Computed values

KTe (Pbam), -1.6% equibiaxial strain in (001) by HSE06 -> theoretical energy band gap 1.55 eV
PtSeS (P3m1) by MN12-SX -> theoretical energy band gap 0.77 eV
V2Ta3 (R-3m) by GAM -> theoretical energy band gap 0.00 eV
LuAl2Ga2N5 (R3m) by r2SCAN -> theoretical energy band gap 2.70 eV